Calculated properties

cubic MgHfAgZn (space group F-43m)
functional: DFT (PBEsol)
near-Fermi-level density of states (DOS, window half-width ≈ 0.2 eV): 0.397 states/eV per atom
mean carrier speed at the Fermi energy: 6.452 10⁵ m/s
Hill shear modulus: 43.95 GPa
Young's modulus E in the Hill approximation: 115.2 GPa
single-crystal elastic constant C11: 131.8 GPa
single-crystal elastic constant C12: 86.52 GPa

orthorhombic NbMoSi (space group Fmmm)
functional: optB88-vdW
near-Fermi-level density of states (DOS, window half-width ≈ 0.2 eV): 0.848 states/eV per atom

YTi5Al4 (space group P4/mmm)
functional: BEEF-vdW
near-Fermi-level density of states (DOS, window half-width ≈ 0.2 eV): 1.080 states/eV per atom

hexagonal Ru5Ni (space group P-6m2), on the lattice of Ru5Pt
functional: HISS+SOC
near-Fermi-level density of states (DOS, window half-width ≈ 0.2 eV): 0.701 states/eV per atom